DFT results

Within LAK on r2SCAN geometries, an In atom (bonded to 6 O at 2.07 to 2.24 Å) in amorphous-phase In₂O₃ (defect-free, quenched sample 7) (remark: such values missed their lab check, which had only other elements; a learned potential made the glass) is found to have a quadrupole coupling C_Q of ¹¹⁵In of 144 MHz.

An In atom (bonded to 5 O; to 6 O without the defect; 2.34 Å from the defect) at an O vacancy holding two H (charge +2; as one H on metal and a hydroxyl; the missing O was bonded to 4 In; nearest metals In at 2.1 Å, In at 2.3 Å, In at 2.3 Å, In at 2.7 Å and Zn at 3.7 Å) in amorphous In-Zn oxide (In:Zn = 2:1) was studied in HSE06 on r2SCAN geometries (remark: such values missed their lab check, which had only other elements; a learned potential made the glass), where its quadrupole coupling C_Q of ¹¹⁵In equals -155 MHz.

An In atom (bonded to 5 O; to 6 O without the defect; 3.92 Å from the defect) at an O vacancy holding two H (charge +2; as one H on metal and a hydroxyl; the missing O was bonded to 1 In and 2 Ga; nearest metals Ga at 1.8 Å, Ga at 2.0 Å, In at 2.6 Å, In at 3.3 Å and In at 3.3 Å) in amorphous In-Ga mixed oxide with a molar In-to-Ga ratio of 2:1 was studied in LAK on r2SCAN geometries (remark: such values missed their lab check, which had only other elements; a learned potential made the glass; includes a lasting rearrangement of the glass; the sign means little, as η is near 1), where its quadrupole coupling C_Q of ¹¹⁵In equals 93 MHz.

An In atom (bonded to 5 O; 3.40 Å from the defect) at an O vacancy holding two H (charge +2; as one H on metal and a hydroxyl; the missing O was bonded to 3 In and 1 Ga; nearest metals In at 2.1 Å, Ga at 2.2 Å, In at 2.2 Å, In at 2.5 Å and In at 3.4 Å) in amorphous In-Ga mixed oxide with a molar In-to-Ga ratio of 3:1 was studied in r2SCAN (remark: such values missed their lab check, which had only other elements; a learned potential made the glass), where its quadrupole coupling C_Q of ¹¹⁵In equals 285 MHz and its field-gradient asymmetry η equals 0.56.

An In atom (bonded to 6 O; 3.13 Å from the defect) at an O vacancy (charge +2; the missing O was bonded to 4 In; nearest metals In at 2.1 Å, In at 2.4 Å, In at 2.6 Å, In at 3.1 Å and In at 3.1 Å) in amorphous In-Zn mixed oxide with a molar In-to-Zn ratio of 5:1 was studied in HSE06 on r2SCAN geometries (remark: such values missed their lab check, which had only other elements; a learned potential made the glass), where its quadrupole coupling C_Q of ¹¹⁵In equals 220 MHz.